According to r2SCAN, GaCrS3 (space group C2/c) (at 300 K) has a lattice contribution to the thermal conductivity of 7.4 W m⁻¹ K⁻¹, a lattice contribution to thermal conductivity in the isotopically pure limit of 7.4 W m⁻¹ K⁻¹, a lattice thermal conductivity including grain-boundary scattering (100 nm grains) of 3.0 W m⁻¹ K⁻¹, a lattice thermal diffusivity α_L of 3.8 mm²/s, a ρc_v of 1.94 MJ/(m³ K) and an anharmonic linewidth/frequency (heat-capacity-weighted, %) of 2.0.

At the r2SCAN level, Sr3Ge2O7 (space group I4/mmm) (at 600 K) shows a lattice thermal conductivity along the a axis of 4.6 W m⁻¹ K⁻¹, a LTC along the b-axis of 4.6 W m⁻¹ K⁻¹ and a c-axis phonon thermal conductivity k_ph of 2.9 W m⁻¹ K⁻¹.

At the r2SCAN+rVV10 level, the sodium gadolinium chloride NaGdCl4 (space group P-1) (calculated at 300 K) shows a lattice thermal conductivity along the a axis of 0.79 W m⁻¹ K⁻¹, a LTC along the b-axis of 0.90 W m⁻¹ K⁻¹ and a c-axis phonon thermal conductivity k_ph of 0.72 W m⁻¹ K⁻¹.

According to r2SCAN+rVV10, the strontium indium arsenide Sr3In2As4 (space group Pnnm) (calculated at 600 K) has a lattice contribution to the thermal conductivity of 1.1 W m⁻¹ K⁻¹, a lattice contribution to thermal conductivity in the isotopically pure limit of 1.1 W m⁻¹ K⁻¹, a lattice thermal conductivity including grain-boundary scattering (100 nm grains) of 0.91 W m⁻¹ K⁻¹, a lattice thermal diffusivity α_L of 0.77 mm²/s, a ρc_v of 1.44 MJ/(m³ K) and an anharmonic linewidth/frequency (heat-capacity-weighted, %) of 3.4.

At the r2SCAN level, RuBaTeO6 (space group P312) (calculated at 600 K) shows a lattice contribution to the thermal conductivity of 2.7 W m⁻¹ K⁻¹, a lattice contribution to thermal conductivity in the isotopically pure limit of 2.7 W m⁻¹ K⁻¹, a lattice thermal conductivity including grain-boundary scattering (100 nm grains) of 2.3 W m⁻¹ K⁻¹, a lattice thermal diffusivity α_L of 1.1 mm²/s, a ρc_v of 2.49 MJ/(m³ K) and an anharmonic linewidth/frequency (heat-capacity-weighted, %) of 3.7.

At the r2SCAN level, GaZnAsS (space group R3m) (calculated at 300 K) shows a lattice thermal conductivity along the a axis of 20 W m⁻¹ K⁻¹, a LTC along the b-axis of 20 W m⁻¹ K⁻¹ and a c-axis phonon thermal conductivity k_ph of 20 W m⁻¹ K⁻¹.

Measurements on Mn3O4 (I41/amd) find a thermal conductivity of 7.23 W/(m K) (ceramic, 310.9 K, bulk density 4.21 g/cm3, not fully dense). At the r2SCAN+U level, hausmannite (Mn3O4) (calculated at 300 K) shows a lattice contribution to the thermal conductivity of 13 W m⁻¹ K⁻¹, a lattice contribution to thermal conductivity in the isotopically pure limit of 13 W m⁻¹ K⁻¹, a lattice thermal conductivity including grain-boundary scattering (100 nm grains) of 8.3 W m⁻¹ K⁻¹, a lattice thermal diffusivity α_L of 4.7 mm²/s, a ρc_v of 2.83 MJ/(m³ K) and an anharmonic linewidth/frequency (heat-capacity-weighted, %) of 1.5.

At the r2SCAN level, the gold scandium sulfide AuScS2 (space group R-3m) (calculated at 300 K) shows a lattice thermal conductivity along the a axis of 6.8 W m⁻¹ K⁻¹, a LTC along the b-axis of 6.8 W m⁻¹ K⁻¹ and a c-axis phonon thermal conductivity k_ph of 9.4 W m⁻¹ K⁻¹.